DFT results

* Ac₂CoMnO₆ (actinium cobalt manganese oxide) [No. 186]: r2SCAN+U net magnetization 0.00 Bohr magnetons per atom